formula & space group & functional & calculated energy band gap [eV] \\
\hline
ordered WSe$_{1.5}$S$_{0.5}$ & P$\bar{6}$m2, hexagonal & HSE06+D3 & 1.0 \\
Al2GeO5 & Pnnm & G0W0 with spin-orbit coupling & 7.2 \\
Sn$_2$Ba$_6$NH & Fm$\bar{3}$m, cubic & HSE06 hybrid DFT & 0.0 \\
NaCaLaZn3O6 & P212121 & HSE06 hybrid DFT & 3.8 \\